| Crystal | Space group | Theory | Result |
|---|---|---|---|
| Cs2KSmCl6 | Fm-3m, #225 | r2SCAN+rVV10 | EFG tensor eigenvalue Vzz for Cs 0.00 ×10²¹ V/m²; EFG tensor eigenvalue Vzz for K 0.00 ×10²¹ V/m²; EFG tensor eigenvalue Vzz for Sm 0.00 ×10²¹ V/m²; EFG tensor eigenvalue Vzz for Cl 1.31 ×10²¹ V/m²; EFG asymmetry (Cl) 0.00; size of the Cl NMR quadrupolar coupling CQ 2.59 MHz |
| WP3O9 | Cc, #9 | r2SCAN+U | EFG tensor eigenvalue Vzz for W 2.36 ×10²¹ V/m²; EFG asymmetry (W) 0.88 |
| Ra2VSe4 | P21/m | r2SCAN+rVV10 | EFG tensor eigenvalue Vzz for V 6.83 ×10²¹ V/m²; EFG asymmetry (V) 0.15; size of the V NMR quadrupolar coupling CQ 8.59 MHz; highest V NQR frequency 1.84 MHz |
| CaLaNi4In2 | Pmm2, #25 | r2SCAN | EFG tensor eigenvalue Vzz for Ca 1.54 ×10²¹ V/m²; EFG asymmetry (Ca) 0.04; size of the Ca NMR quadrupolar coupling CQ 1.52 MHz; highest Ca NQR frequency 0.326 MHz; EFG tensor eigenvalue Vzz for La 4.37 ×10²¹ V/m²; EFG asymmetry (La) 0.96 |